Calculated properties

Crystal & System & Theory & Remark & √(C_33^D/ρ) [km s⁻¹] \\
\hline
Zn and Sn co-doped wurtzite GaN (12.5% and 12.5% of cation sites, respectively) & stress-free, one quasi-random Ga36Zn6Sn6N48 cell & HSE06 hybrid DFT & not checked against measurements & 7.56 \\
Li and Ti co-doped wurtzite GaN (12.5% and 25% of cation sites, respectively) & stress-free, one quasi-random Ga30Ti12Li6N48 cell & r2SCAN+rVV10 & not checked against measurements & 7.00 \\
wurtzite ZnO with Be on 25% of the cation sites & (0001) film at -3% biaxial strain, one quasi-random Zn36Be12O48 cell & DFT-LDA & not checked against measurements & 7.46 \\
wurtzite Al0.67Sc0.33N with 2.08% Lu on the cation sublattice & stress-free, one quasi-random Al31Sc16LuN48 cell & HSE06 hybrid DFT & - & 8.52 \\
wurtzite AlN with 33.3% La on the cation sublattice & stress-free, one quasi-random Al32La16N48 cell & GGA-PBEsol & - & 6.93 \\
Li and P co-doped wurtzite GaN (4.17% and 4.17% of cation sites, respectively) & stress-free, one quasi-random Ga44Li2P2N48 cell & GGA-PBEsol & not checked against measurements & 7.90 \\
P6_3mc AlN & (0001) film at +3% biaxial strain & GGA-PBEsol & not checked against measurements & 10.08 \\
Mg and Si co-doped wurtzite GaN (16.7% and 16.7% of cation sites, respectively) & (0001) film at +2% biaxial strain, one quasi-random Ga32Mg8Si8N48 cell & r2SCAN meta-GGA & not checked against measurements & 8.13 \\